DFT results

Compound; Case; Functional; Remark; Minimum In–O bond length [Å]; Largest bond length d(In–O) [Å]; Indium–oxygen bond distance to the adsorbate [Å]
hydroxylated (111)-oriented slab of bixbyite In2O3 with 3.4 bridged OH groups per nm²; "surface In atom (bonded to 5 O, and to O of the adsorbate; 1.7 Å below the adsorbate-free surface's top heavy atom; one of 2 alike) beside the adsorbed product of the step O-H* + MoO2Cl2 → O-MoO2Cl* + HCl, adsorbate coverage of 0.56 per nm²"; r²SCAN+rVV10; the product may have lower forms; 2.11; 2.26; 2.32